* lautite (CuAsS): vdW-DF-cx electronic DOS in a window of about ±0.4 eV centered on the Fermi energy 0.079 states/eV per atom
* MoTaV2S8 (space group P-6m2), biaxially strained by +0.75% in the (0001) plane: PBE+D3(BJ) electronic DOS in a window of about ±0.4 eV centered on the Fermi energy 0.400 states/eV per atom, spin polarisation in the vicinity of the Fermi level -20.48 %, maximum local spin moment 0.797 Bohr magnetons, ΔE vs. the undeformed cell 1.361 meV/atom, average in-plane stress (tensile positive) 1.819 GPa
* TaZrSi2 (space group Pm): rSCAN electronic DOS in a window of about ±0.4 eV centered on the Fermi energy 0.416 states/eV per atom
* In4Pt4Eu3 (space group I-43m): GGA-PBEsol electronic DOS in a window of about ±0.4 eV centered on the Fermi energy 1.273 states/eV per atom, spin polarisation in the vicinity of the Fermi level 68.76 %, maximum local spin moment 6.589 Bohr magnetons